alpha-quartz SiO2 [P3221], B on Si's site next to interstitial Li, charge -1, spin 1/2, about C1 symmetry, nucleus: B with 4 O at 1.43 to 1.50 Å and 1 Li at 2.42 Å, part of the defect, 4.84 Å from the atom with the most spin by r²SCAN on HSE06 geometries (remark: this charge is never the stable one; in a test radical the isotropic part was over 25% off the all-electron value) => isotropic hyperfine parameter a for ¹¹B 0.76 MHz, dipolar hyperfine coupling T of ¹¹B (A∥ = a_iso + 2T) 0.35 MHz
wurtzite AlN [P63mc], B on Al's site next to Sc on Al's site, charge +1, spin 1/2, about Cs symmetry, nucleus: B with 3 N at 1.48 to 1.53 Å, part of the defect, 2.77 Å from the atom with the most spin by HSE (remark: in a test radical the isotropic part was over 25% off the all-electron value) => isotropic hyperfine parameter a for ¹¹B 0.16 MHz, dipolar hyperfine coupling T of ¹¹B (A∥ = a_iso + 2T) 0.68 MHz
BN [F-43m], point defect Mn_B, charge +2, spin 1, about Td symmetry, nucleus: B with 4 N at 1.56 to 1.58 Å, 4.44 Å from the atom with the most spin, mean of 12 alike by HSE (remark: in a test radical the isotropic part was over 25% off the all-electron value) => isotropic hyperfine parameter a for ¹¹B 0.07 MHz, dipolar hyperfine coupling T of ¹¹B (A∥ = a_iso + 2T) 0.30 MHz
zinc-blende Si0.5Ge0.5 [F-43m], F_i–B_Si center, an ordered alloy, charge -1, spin 1/2, about C3v symmetry, nucleus: B with 1 F at 1.43 Å and 3 Ge at 2.14 Å, part of the defect, 3.63 Å from the atom with the most spin by DD-PBE0 on HSE06 geometries (remark: this charge is never the stable one; probably depends on the cell's size) => isotropic hyperfine parameter a for ¹¹B 1.85 MHz, dipolar hyperfine coupling T of ¹¹B (A∥ = a_iso + 2T) 0.80 MHz, ¹¹B quadrupolar coupling constant CQ 0.97 MHz, net spin within the atom's Voronoi cell 0.007 electrons
hafnon (HfSiO4), P_Si–B_Si center, charge -1, spin 1/2, about C1 symmetry, nucleus: B with 4 O at 1.50 to 1.51 Å, part of the defect, 3.79 Å from the atom with the most spin by r²SCAN on HSE06 geometries (remark: this charge is never the stable one; in a test radical the isotropic part was over 25% off the all-electron value) => isotropic hyperfine parameter a for ¹¹B -0.07 MHz, dipolar hyperfine coupling T of ¹¹B (A∥ = a_iso + 2T) 0.29 MHz
3C-SiC, B_C–B_C center, 3C polytype, charge -1, spin 1/2, about C2v symmetry, nucleus: B with 4 Si at 1.92 to 1.97 Å, part of the defect and with the most spin, mean of 2 alike by DD-PBE0 on HSE06 geometries => isotropic hyperfine parameter a for ¹¹B 20.6 MHz, dipolar hyperfine coupling T of ¹¹B (A∥ = a_iso + 2T) 16.6 MHz, ¹¹B quadrupolar coupling constant CQ 1.42 MHz, net spin within the atom's Voronoi cell 0.232 electrons
wurtzite GaN, F_i–B_Ga center, charge 0, spin 1/2, about Cs symmetry, nucleus: B with 1 F at 1.38 Å and 3 N at 1.62 to 1.63 Å, part of the defect, 3.38 Å from the atom with the most spin by r²SCAN on HSE06 geometries (remark: in a test radical the isotropic part was over 25% off the all-electron value) => isotropic hyperfine parameter a for ¹¹B 10.1 MHz, dipolar hyperfine coupling T of ¹¹B (A∥ = a_iso + 2T) 2.74 MHz
diamond (C), Si_C–B_C center, charge 0, spin 1/2, about C3v symmetry, nucleus: B with 3 C at 1.54 Å and 1 Si at 1.83 Å, part of the defect and with the most spin by r²SCAN on HSE06 geometries (remark: in a test radical the isotropic part was over 25% off the all-electron value) => isotropic hyperfine parameter a for ¹¹B 44.3 MHz, dipolar hyperfine coupling T of ¹¹B (A∥ = a_iso + 2T) 27.2 MHz